DFT results

PBEsol run on MgAlNS (P4/mmm) (remark: without LO-TO splitting) finished: ω_max(Γ) = 519 cm^-1
MACE-MPA-0 (machine-learned potential) run on Hf4N (Pm-3m) (remark: without LO-TO splitting) finished: ω_max(Γ) = 446 cm^-1
HSE06 run on LuAP (Imma) (remark: without LO-TO splitting) finished: ω_max(Γ) = 777 cm^-1
rVV10 run on tungsten oxytetrachloride (I4), -0.5% (001) biaxial strain (remark: without LO-TO splitting) finished: ω_max(Γ) = 772 cm^-1
rev-vdW-DF2 run on Ta4GeSn3 (P-43m) (remark: without LO-TO splitting) finished: ω_max(Γ) = 234 cm^-1
PBEsol run on Cu2ScAlSe4 (I-42m), +0.5% (001) biaxial strain (remark: without LO-TO splitting) finished: ω_max(Γ) = 345 cm^-1
PBEsol run on Cd3SnSe4 (I-42m), -2% [100] uniaxial strain (remark: without LO-TO splitting) finished: ω_max(Γ) = 177 cm^-1
r²SCAN+D3(BJ) run on Zn2AlNO2 (Cmc21) (remark: without LO-TO splitting) finished: ω_max(Γ) = 793 cm^-1